Compound, Symmetry, System, Theory, Remark, Formation energy E_f [eV]
Y2InAlN4, Pm, "neutral Y vacancy (site 1 of 2), 32-atom cell, from the pure elements", DFT (PBEsol), -, 9.8
Ag1 F6 Tl1 V1, "F-43m, #216", "neutral vanadium vacancy defect (Va(V)), 36-atom host supercell, chemical potentials taken from the elemental phases", r2SCAN meta-GGA, -, 9.0
Cs2 Cu3 F12 Sn1, "R-3m, #166", "neutral cesium vacancy defect (VCs), 36-atom host supercell, chemical potentials taken from the elemental phases", PET-OMat-S (machine-learned potential), not the ground state, 5.0
Al4 Hf1 Ti1, "F-43m, #216", "neutral titanium-on-hafnium antisite (TiHf), 48-atom host supercell, chemical potentials taken from the elemental phases", rVV10, doubtful: it includes the strain energy of another functional's geometry, 0.3